## TiTaAl2 (C2/m, monoclinic), neutral V(Ti) center (next to 8 Al, 2 Ta and 2 Ti), cell size N_atoms = 36
DFT-LDA results
N(E) within ~0.4 eV of EF: 0.638 states/eV per atom

## Pb3C2Ge (P3m1)
PBE+D3(BJ) results
N(E) within ~0.4 eV of EF: 0.258 states/eV per atom

## α-MoSi2, neutral H(i) center, cell size N_atoms = 27
GGA-PBEsol results
N(E) within ~0.4 eV of EF: 0.148 states/eV per atom

## Nb3Au (Pm-3n)
r²SCAN results
N(E) within ~0.4 eV of EF: 1.137 states/eV per atom